α-cristobalite SiO2(100) surface (space group P41212, #92), 5.0 Å thick film by PBE0@PBE -> EA 1.8 eV; vs experiment: SiO2 (amorphous): electron affinity 0.9 eV (300 K, approximate)
tetragonal ordered NaAlSi0.5Ge0.5 (space group P4mm, #99), neutral Na on the Ge site, 24-atom supercell, referenced to the pure elements by r²SCAN (remark: doubtful: it includes the strain energy of another functional's geometry) -> energy of formation 2.4 eV
orthorhombic AgCuPdSn(100) surface (space group Pmn21, #31), 4.5 Å thick film by PBEsol -> mean nearest-neighbour distance 2.657 Å, film thickness measured between the outermost atomic centers 2.527 Å, shortest nearest-neighbor distance 2.578 Å
rock-salt SrS(001) surface (space group Fm-3m, #225), 17.9 Å thick film by r²SCAN -> ionization potential (IP) 4.8 eV